DFT results

## Si at the Σ27 (115)[1-10] symmetric tilt grain boundary in fcc Cu, substituting on the most compressed Cu site, one solute atom per 1.00 nm²
r2SCAN results
remark: this method missed its lab check
E_seg relative to a substitutional site in bulk Cu (negative if bound): -0.08 eV